Crystal & Space group & Functional & Remark & Second-order elastic constant C$_{33}$ [GPa] & Second-order elastic constant C$_{44}$ [GPa] & Poisson's ratio from the Hill-averaged bulk and shear moduli & Polycrystalline longitudinal elastic wave velocity v$_l$ [km s⁻¹] & Polycrystalline shear wave velocity [km s⁻¹] & Debye temperature derived from elastic moduli [K] \\
\hline
LaFeGa$_5$ & P4/mmm & DFT-PBEsol & not the ground state; doubtful & 163.5 & 58.74 & 0.235 & 4.841 & 2.849 & 357.6 \\
Ti$_3$In$_3$Al$_2$ & P-62m & DFT-HSE06 & - & 183.1 & 97.97 & 0.231 & 5.607 & 3.317 & 414.6 \\